Simulation summary

Task: estimate the r2SCAN+D3(BJ) result for lanthanum thallium oxide (LaTlO<sub>3</sub>) (P6<sub>3</sub>/mmc).
Answer: V/N 16.4 Å3/atom